## CsLiMg2O3 (Ama2, orthorhombic)
r²SCAN results
magnetic moment: 0.00 μB/atom

## Ca2MgSnTe4 (R-3m)
r2SCAN+rVV10 results
mean atomic volume: 30.6 Å3/atom

## ZrVC2 (P63/mmc, hexagonal)
r²SCAN results
mean atomic volume: 10.9 Å3/atom

## Ca5Ag12ZnTe12 (P-31m, trigonal)
HSEsol results
magnetic moment: 0.00 μB/atom

## Hf12CdPbGe4C6 (P-6, hexagonal)
r²SCAN results
bulk modulus B: 152 GPa

## galena (PbS) (Fm-3m)
r2SCAN+rVV10 results
magnetic moment: 0.00 μB/atom

## SrCe2O4 (Cmcm)
r²SCAN results
formation energy: -3.42 eV per atom

## Ti7V2PbSnC8 (P3m1, trigonal), face: (0 1 7)
r²SCAN results
area-averaged γ of the equilibrium crystal shape (ECS): 0.57 J/m2
dominant facet family's share of the equilibrium crystal shape (ECS) area: 71 %
particle flatness (Wulff model): 5.54
elongation of the equilibrium morphology: 1
sphericity Ψ of the equilibrium particle shape: 0.56
formation energy of a 5 nm nanoparticle: -0.665 eV per atom

## Ba3H2Si2O6 (R-3m, rhombohedral)
r2SCAN+rVV10 results
modulus of rigidity: 37 GPa
Young modulus: 97 GPa

## KGa2W6N9 (P-6, hexagonal)
r²SCAN results
density: 10.66 g/cm3
crystal binding energy relative to isolated atoms: 5.86 eV per atom
density of states at the Fermi energy: 0.167 per eV per atom

## Ni10Co5O16 (R-3m)
r2SCANh results
formation energy: -1.43 eV per atom

## BaCu2O4 (I41/a)
HSE06 results
computed smallest direct gap: 2.26 eV
computed Eg^SOC: 2.22 eV

## Pb7LaGdTh7Cl48 (P1, triclinic)
HSE06 results
computed E_gap: 4.98 eV

## Li3BiZn2O6 (C2/m, monoclinic)
r²SCAN results
modulus of rigidity: 56 GPa
Young modulus: 144 GPa

## In8Al8Se7S9 (P-1, triclinic)
r²SCAN results
magnetic moment: 0.00 μB/atom

## LaTa2O6 (R32, rhombohedral), Va_O⁰ center, O-rich chemical potentials
r²SCAN results
defect formation enthalpy ΔHf: 6.63 eV